First-principles data

| Formula | Symmetry | Method | Result |
|---|---|---|---|
| tetragonal ordered Mg2.5Hg1.5Ga | P4/mmm | r2SCAN meta-GGA | density 7.23 g/cm³; energy above competing phases 25 meV/atom; cohesive energy 1.74 eV/atom; states at Fermi level 0.33 per eV per atom |
| orthorhombic LiPtSb (lithium platinum antimonide) | Pnma | r2SCAN meta-GGA | formation energy -0.63 eV/atom |
| tetragonal NaMnP (sodium manganese phosphide) | P4/nmm | HSE06 hybrid DFT | calculated least direct gap 2.11 eV |
| hexagonal intermetallic RaSr3 | P63/mmc | DFT (PBEsol) | magnetic moment 0.00 μB/atom |
| orthorhombic AsP | Cmc21 | rev-vdW-DF2 | magnetic moment 0.00 μB/atom |
| cubic cadmium hexafluorozirconate (CdZrF6) | Fm-3m | r2SCAN meta-GGA | electronic permittivity 2.04; lowest optical vibration at Γ -20 cm⁻¹; highest vibration at Γ, with the longitudinal shift 645 cm⁻¹ |
| CaLa2Te4 | I-42d | G0W0@r2SCAN, before the exciton | calculated band gap by G0W0, before the exciton 2.21 eV |
| orthorhombic LuAlC (lutetium aluminum carbide) | Cmcm | DFT (PBEsol) | resistivity at 300 K 16.0 μΩ cm |
| trigonal CaZnBeN2 (calcium zinc beryllium nitride) | P3m1 | r2SCAN meta-GGA | electronic permittivity by r2SCAN 5.89 |
| rhombohedral cesium hexafluorobromate (CsBrF6) | R-3 | r2SCAN meta-GGA | formation energy -1.59 eV/atom |
| hexagonal Ba2RhPdI (barium rhodium palladium iodide) | P-6m2 | r2SCAN+rVV10 | formation energy -0.94 eV/atom |
| Cu6P2S | Immm | PBEsol, quasi-harmonic to first order | mean linear thermal expansion at 300 K by PBEsol 19.3 10⁻⁶/K; mean Grüneisen parameter at 300 K by PBEsol 2.43; thermal pressure coefficient at 300 K by PBEsol 7.04 MPa/K |
| orthorhombic potassium germanium iodide (KGeI3) | Pnma | r2SCAN+rVV10 | formation energy -0.87 eV/atom |
| monoclinic CdMgSi2As4 | Pc | r2SCAN+rVV10 | magnetic moment 0.00 μB/atom |
| trigonal TlSbO3 | P-31c | HSE06 hybrid DFT | calculated least direct gap 3.20 eV |
| Li4SrP2 | R-3m | HSE06 hybrid DFT | calculated least direct gap 2.47 eV |
| monoclinic CuCd2I5 (copper cadmium iodide) | P21/m | HSE06 hybrid DFT | calculated band gap 2.54 eV |
| orthorhombic BiI2Br | Immm | HSE06 hybrid DFT | calculated band gap 1.76 eV |
| tetragonal Nb2CsHO5 | I41md | PBE0 | magnetic moment 0.00 μB/atom |
| orthorhombic Be2ThSe4 (beryllium thorium selenide) | Cccm | HSE06 hybrid DFT | calculated least direct gap 1.92 eV |
| orthorhombic K2AuNbO4 (potassium gold niobium oxide) | Amm2 | r2SCAN meta-GGA | largest coupling of a longitudinal thickness vibration 46.6 %; largest longitudinal piezoelectric stress coefficient 5.05 C/m²; largest transverse coefficient e31,f of a clamped film 8.26 C/m²; largest harvesting figure e31,f²/ε 66.0 GPa; hydrostatic piezoelectric coefficient 29.3 pC/N; least principal strain coefficient in a field along the polar axis -2.4 pC/N |
| orthorhombic lead tin fluoride (PbSnF4) | Pmmn | r2SCAN+rVV10 | volume 17.4 Å³/atom |
| tetragonal calcium fluoroberyllate (CaBeF4) | I41/amd | r2SCAN+rVV10 | static dielectric constant 5.1 |
| LiFeTi2O6 | R3 | r2SCAN+U | largest atomic moment 3.94 μB; magnetisation 0.00 T; lead of parallel spins over the best other order -2 meV per magnetic atom |